Simulation summary

Si3N4 on the polar faces of Al0.25Ga0.75N, N atom (bonded to 1 Si at 1.90 Å and 3 Ga at 1.97 to 2.12 Å; 5.1 Å from the defect's centre; 0.6 Å into the Al0.25Ga0.75N from the interface at the N face (000-1) of Al0.25Ga0.75N) at an N vacancy (charge +1; 1.4 Å into the amorphous Si3N4 from the interface at the N face (000-1) of Al0.25Ga0.75N) in a stack by r2SCAN ΔSCF on HSE06 geometries (remark: atoms' shifts narrowly missed their lab check; one small model of the interface; atoms move off their sites) → ΔEB(N 1s) with respect to the mean EB inside the Al0.25Ga0.75N without the defect 0.96 eV
aqueous cleavage of the Ge-Cl bond of Ge(OH)3-Cl by HF with H3O⁺, microsolvated by 3 additional H2O, c(preassociated etchant) = 1 mol/L, associative path by LC-ωPBE-D3(BJ)/SMD//B3LYP-D4 (remark: this method missed its lab check) → Gibbs free energy of association of the separated reactants into the reactant complex at 25 °C 28.3 kJ mol⁻¹, Gibbs free energy of the first transition state (Ge-F bond formation and H transfer) relative to the separated reactants at 25 °C 33.6 kJ mol⁻¹, free energy ΔG of the reaction intermediate referenced to infinitely separated reactants (adduct, 25 °C) 28.5 kJ mol⁻¹, ΔG(isolated reactants → transition state 2) for cleavage of the Ge–Cl bond at 25 °C 53.3 kJ mol⁻¹, G_rel of the product complex (25 °C, reference: infinitely separated reactants) 48.7 kJ mol⁻¹
NH2/NH-terminated amorphous Si3N4 (4.3 NH2/nm², 4.3 NH/nm²), (cyclopentadienyl)tris(dimethylamido)hafnium adsorbed on a full inhibitor layer of butyltrihydroxysilane (bound by Si(nBu)(OH)3 + NH2* → SiC4H11O3* + NH3; 3.4 per nm²), 1.16 nm² periodic slab model by HSE06-D3(BJ)//r2SCAN+rVV10 (remark: not checked against measurements; one patch of a glass that a learned potential made; the slab has a lower form) → adsorption energy for molecular (undissociated) adsorption, negative if favourable -0.70 eV
indium gallium zinc oxide (P2/m), Zn_Ga, cation-ordered structure, total magnetic moment 1 μB for q = 0 and 0 μB for q = -1 by DD-r2SCAN + one-dimensional multiphonon theory with HSE06 coupling (remark: the carrier changes its orbital on the way; other routes probably dominate; such values missed their lab check badly, and real capture can be far faster) → electron capture cross-section σn at room temperature via direct multiphonon emission, defect charge q = 0 before capture 5.8e-22 cm²
elemental tantalum (Im-3m), Nb_Ta by DFT (r2SCAN) → Ω_rel (supercell size: 216 sites) 0.0 Å3, d_min(defect–Ta) 2.85 Å, Q_Bader(Nb), defect atom 0.16 e
zirconium (P6_3/mmc), vacancy-mediated migration of W, on the Zr sublattice, in a pair with one Zr vacancy by PBEsol on r2SCAN geometries (remark: the same calculation in r2SCAN missed its lab check on differences between solutes) → diffusion activation energy at the equilibrium vacancy concentration 2.79 eV, activation energy for diffusion with a frozen-in vacancy concentration 0.61 eV
the gas-phase dissociative electron attachment e⁻ + ZnMe(Me-amd) → ZnMe + Me-amd⁻, Me-amd: N,N'-dimethylacetamidinato by ωB97M-V//ωB97X-D3(BJ) (remark: not checked against measurements) → thermochemical threshold Eth(0 K) 1.98 eV
hydroxylated m-HfO2(-111) (2.3 terminal OH and 2.3 μ-OH per nm²), band of the antisymmetric deformation of CH3 bonded to N (4 modes per cell) at the reacting site after the step O-H* + SiMe2(NMe2)2 → O-SiMe2(NMe2)* + HNMe2, slab model with a cell area of 1.3 nm² by rev-vdW-DF2 (remark: not checked against measurements; the product may have lower forms) → IIR per cell (E ⊥ surface) 13 km/mol
rhombohedral indium(II) selenide, Ru_i by r2SCAN+rVV10 with HSE06 band edges (remark: a lower state may be missing; a charge may not be stable) → minimum stable charge q_min -1 e
acid-assisted hydrolytic rupture of the Si–Br bond in SiH2(SiH3)–Br (a cluster mimicking halogen-etched silicon) by the H3O⁺ ion in aqueous media, microsolvated by 3 extra waters, 1 mol/L etchant, associative route by LC-ωPBE-D3(BJ)/SMD//B3LYP-D4 (remark: this method missed its lab check; no saddle was found, so a constrained structure stands in for it; probably too high, as the hydronium must stay beside the bond) → ΔG‡(TS1) vs. separated reactants (Si–O formation, 25 °C) 55.4 kJ mol⁻¹
surface reaction CH3CH2CH2CH_ads → CH3CH2CH2C_ads + H_ads on single-crystal Mo(110) by harmonic transition-state theory on rev-vdW-DF2 (remark: this method missed its lab check on barriers) → base-10 logarithm of the forward reaction rate constant in s⁻¹ at 200 °C 11.1, base-10 logarithm of the forward reaction rate constant in s⁻¹ at 300 °C 11.6, base-10 logarithm of the forward reaction rate constant in s⁻¹ at 400 °C 12.0, log10 of the reverse rate constant in s⁻¹ at 300 °C, per site at unit coverages 4.9
a free-standing (100) film of 8 cation layers cut from tetragonal (P42/nmc) Hf0.5Zr0.5O2, indexed on a 3.6 × 3.6 × 5.2 Å cell, Hf and Zr in alternate planes, with 5 H2O taken up on each face per 37 Å² cell by r2SCAN on r2SCAN+rVV10 geometries (remark: the same calculation in r2SCAN+rVV10 missed its lab check; rough, as the bare film leaves this phase) → average adsorption energy E_ads per H2O molecule, referenced to the clean slab (negative if favourable) -0.972 eV